Calculated properties

Formula	Method	Energy of the broken-symmetry triplet relative to the quintet [kJ/mol]
gaseous NbBr	PBE0-D3(BJ)	66.8
gaseous VCl	ωB97M(2)//PBE0-D3(BJ)	56.6